Q: What does ωB97M-V//r²SCAN+rVV10 with a CCSD(T) cluster correction give for the reaction GeH4(g) + Cl* → GeH3* + HCl(g) (exchange with a surface group; the two bonds swap partners) at a surface Si atom on Cl-covered Si(001)-2×1 (A = 2.36 nm² per surface cell) (remark: not checked against measurements)?
A: The energy barrier measured from the adsorbed state is 1.99 eV, the saddle-point energy relative to the separated reactants is 1.83 eV and the backward barrier from the adsorbed products is 1.33 eV.